According to r2SCAN, a pair made of substitutional C on the Si site and a missing N atom in beta-silicon nitride (on N bonded to 3 Si at 1.74 Å on average, magnetization 1 μB per cell at charge 0 and 0 μB per cell at charge -1, not the lowest-energy form at charge 0) (remark: such barriers missed their lab check, and real ones can be far lower) has a classical electron-capture energy barrier from the crossing of the configuration-coordinate curves, initial charge 0 of 0.46 eV, a Marcus barrier height for electron trapping at the defect with charge 0 of 0.24 eV, a classical barrier for hole capture at charge state -1 (configuration-coordinate diagram) of 0.92 eV and a Marcus hole-capture barrier, q = -1 of 0.79 eV.